formula, symmetry, system, functional, result
ScAsS3, Pnma, "N on S's site, site 4c at 0.3 0.25 0.21", r2SCAN+rVV10 with HSE06 band edges, transition level above valence band (+1/-1) 0.56 eV; transition level below conduction band (+1/-1) 1.03 eV
Co2EuAs2(103), I4/mmm, Co termination above As, r2SCAN, outer atoms move out from slab middle (Co) -0.40 Å